Q: What does DFT (r2SCAN) give for AlFeCrHf [F-43m]?
A: The distance to the convex hull is 84 meV/atom, the cohesive energy is 4.74 eV atom⁻¹, the crystal density is 8.84 g/cm³ and the formation energy E_f calculated with spin–orbit coupling (SOC) is -0.220 eV atom⁻¹.

Q: What does DFT (r2SCAN) give for RuCoScP₂ [I-4m2]?
A: The average Bader volume of Sc is 10.6 Å3, the average Bader volume of Co is 11.3 Å3, the average Bader volume of Ru is 15.6 Å3 and the average Bader volume of P is 15.2 Å3.

Q: What does DFT (r2SCAN) give for Ga₆FeY₂ [Fm-3m]?
A: The μ_Fe is 2.37 Bohr magnetons.

Task: estimate the DFT (r2SCAN) result for Ru₄Nb₃Zr [Pmmm].
Answer: saturation magnetization 0.13 T and spin polarization at the Fermi level 54 %